Within r²SCAN, CaAu6Sn [P-1] is found to have a shortest Au–Au bond length of 2.71 Å, a minimum Au–Sn interatomic distance of 2.76 Å and a minimum Ca–Au interatomic distance of 3.03 Å.

Within r²SCAN, Sr2Au4Zn3Al [P-4m2] is found to have a minimum Au–Zn interatomic distance of 2.57 Å, a minimum Au–Al interatomic distance of 2.61 Å and a minimum Sr–Au interatomic distance of 3.37 Å.